compound, space group, system, theory, remark, result
orthorhombic hafnium zirconium boride (HfZrB4), Pmma, (2+2) SL, HSE, -, theoretical band gap E_g 0.0 eV
orthorhombic K4Cu4SeS3, Imm2, +1.2% biaxial strain parallel to (010), HSE, without LO-TO splitting, highest phonon wavenumber at q = 0 (without LO–TO splitting) 283 cm⁻¹